Calculated properties

DFT-HSE06 gives Pb4S3Se (space group Pmmm) a theoretical widest DOS gap near the Fermi level EF of 0.727 eV and a theoretical energy of the lowest unoccupied state relative to the highest occupied state of 0.727 eV.